Computed values

Calculations on CH7N7O4 (Pc) (biaxially strained by -3% in the (001) plane, cell otherwise fixed) with rVV10 yield an electron band mass of 4.57 m_0.
Calculations on CdHg3Te4 (Pmn21) (-0.75% biaxial strain in the (001) plane) with GAM yield an energy difference ΔE with respect to the unstrained lattice of 1.030 meV/atom and an average of the two in-plane principal stresses (tension taken as positive) of -0.427 GPa.
Calculations on HfSi2O6 (C222) (under 10 GPa pressure) with DFT-r2SCAN yield an a of 5.051 angstrom, a lattice constant b of 9.273 angstrom, a c of 5.857 angstrom, a crystal density of 4.003 g/cm^3, an avg. NN distance rNN of 1.621 angstrom and a min. O–1NN distance of 1.578 angstrom.
Calculations on Y4RuNi3 (I4/mmm) (+1.5% (001) biaxial strain) with SG4 yield a calculated band gap Eg of 0.0 eV.
Calculations on CoMn3 (P4/nmm) with PBEsol+SOC (remark: doubtful: the run may have ended in a false, metastable or unconverged electronic or spin state) yield a magnetic moment of 0.0 Bohr magnetons per atom.
With DFT-r2SCAN, we obtain for SrMoAsO2 (P4/mmm) a formation energy of -1.6 eV atom⁻¹.
Calculations on Y2TeS (R3m) with DFT (LDA) yield a mean density of states in a window of roughly ±0.2 eV centred on EF of 0.168 states/eV per atom, a ⟨vF⟩ of 3.399 10⁵ m/s, a ΔE relative to P63/mmc of 19.36 meV/atom, a Voigt–Reuss–Hill shear modulus of 54.01 GPa, a Young's modulus (Voigt–Reuss–Hill average) of 135.2 GPa and a polycrystalline Poisson's ratio ν (Hill average) of 0.252.
With DFT-HSE06, we obtain for SbInO3 (Pnma) ([010], [001] shear strain component = +2.4%) an avg. NN distance rNN of 2.053 angstrom, a min. Sb–1NN distance of 2.004 angstrom and a maximum first-shell bond length around antimony of 2.049 angstrom.
Calculations on YPd2Sn2 (I4/mmm) with DFT-PBEsol yield a mean density of states in a window of roughly ±0.2 eV centred on EF of 0.531 states/eV per atom.
Calculations on Pb4Cd2Se5Te (P-3m1) with DFT-PBEsol yield a Voigt–Reuss–Hill shear modulus of 26.44 GPa, a Young's modulus (Voigt–Reuss–Hill average) of 68.68 GPa, an elastic modulus C11 of 89.35 GPa, an elastic modulus C12 of 37.70 GPa and an elastic modulus C13 of 44.08 GPa.
With r²SCAN+D3(BJ), we obtain for NbW3S3Se5 (P3m1) (-2% biaxial strain in the (0001) plane) a mean density of states in a window of roughly ±0.4 eV centred on EF of 0.260 states/eV per atom, an energy difference ΔE with respect to the unstrained lattice of 13.41 meV/atom and an average of the two in-plane principal stresses (tension taken as positive) of -5.391 GPa.
With OFR2, we obtain for monoclinic AlNbO4 (C2/m) (+4.5% shear strain between [100] and [010]) a calculated band gap Eg of 3.7 eV.